Simulation summary

Calculations on In$_{2}$Se$_{3}$S$_{2}$ (space group Cm) with r2SCAN+D3(BJ) yield a m$_{e}$* of 0.25 m_e. With HSE06+D3, we obtain for C$_{2}$HgN$_{2}$Se$_{2}$ (space group C2/m) (at 2 GPa) an a-axis lattice constant of 11.01 Å, a b of 3.955 Å, a length of lattice vector c of 6.446 Å, a theoretical density of 4.869 g cm⁻³, an average nearest-neighbor distance of 1.538 Å and a d$_{min}$(C–first shell) of 1.164 Å. With r²SCAN, we obtain for Ru2AgCu5 (space group P3m1) (+3% uniaxial strain along [0001], other dimensions held) a DOS near E$_{F}$ (about ±0.2 eV) of 0.746 states/eV per atom, an elastic strain energy of 8.882 meV per atom and a uniaxial stress σ (positive in tension) of 7.296 GPa. With r²SCAN, we obtain for Hf$_{2}$CS (space group P6$_{3}$/mmc) (same cell size and shape as Hf$_{2}$CSe) a DOS near E$_{F}$ (about ±0.2 eV) of 0.178 states/eV per atom, a Voigt–Reuss–Hill shear modulus of 110.0 GPa, an E$_{VRH}$ of 260.1 GPa, a single-crystal elastic constant C11 of 281.5 GPa, a single-crystal elastic constant C12 of 56.03 GPa and a single-crystal elastic constant C13 of 65.91 GPa. Calculations on BaEu$_{4}$Y$_{4}$ (space group I4/mmm) with HSE06 yield a DOS near E$_{F}$ (about ±0.2 eV) of 0.973 states/eV per atom, a spin polarisation near the Fermi level of 30.94 % and a largest atomic spin magnetic moment of 7.164 μB. Calculations on RhPtCuAl$_{6}$ (space group P4mm) with TASK yield a DOS near E$_{F}$ (about ±0.2 eV) of 0.372 states/eV per atom. Calculations on ordered AlP$_{0.5}$As$_{0.5}$ (space group Pmn2$_{1}$) with mBJ yield a direction-averaged hole mass m$_{h}$ (harmonic mean) of 0.455 m_e. Calculations on Mo$_{2}$Ag$_{2}$NiAl$_{3}$ (space group P4mm) with HSE06 yield a DOS near E$_{F}$ (about ±0.2 eV) of 0.348 states/eV per atom, a spin polarisation near the Fermi level of 11.03 %, a single-crystal elastic constant C44 of 65.99 GPa, a largest atomic spin magnetic moment of 1.109 μB, a VRH Poisson's ratio of 0.278 and a polycrystalline P-wave velocity of 5.012 km/s. With LDA, we obtain for C14H10Br4FeS9 (space group P-1) (at 4 GPa) a magnetic moment of 0.13 μB per atom. Calculations on CoSnCl$_{6}$ (space group R$\bar{3}$) with HSE06 (remark: doubtful: it includes the strain energy of another functional's geometry) yield a heat of formation of -1.00 eV per atom. With r2SCAN+D3(BJ), we obtain for Al$_{3}$Se$_{4}$ (space group R$\bar{3}$m) a cell volume per atom of 20.9 Å^3/atom. Calculations on Co$_{3}$Pt (space group P$\bar{6}$m2) with PBEsol+DMFT yield a largest local d moment surviving at long times in the paramagnet of 1.008 μB, a highest instantaneous on-site magnetic moment of the d electrons of 1.692 μB and a quasiparticle mass renormalization of 2.473. Experiment gives CuInTe2 (I-42d) a = 6.179, c = 12.36 Å (tetragonal) and a density of 6.1 g/cm³ (chalcopyrite). With r²SCAN, we obtain for chalcopyrite CuInTe$_{2}$ an a-axis lattice constant of 6.233 Å, a length of lattice vector c of 12.48 Å, a theoretical density of 5.938 g cm⁻³, an average nearest-neighbor distance of 2.645 Å and a shortest distance between copper and a neighbouring atom of 2.585 Å. Calculations on CsHgScCl$_{6}$ (space group P312) with HSE06 yield a heat of formation of -1.75 eV per atom. With GW (G0W0 from r2SCAN), we obtain for ordered CdSe$_{0.5}$Te$_{0.5}$ (space group P3m1) a theoretical E$_{g}$^dir of 1.146 eV. Calculations on CaYAg2Ga4 (space group Amm2) with GGA-PBEsol yield a heat of formation of -0.48 eV per atom.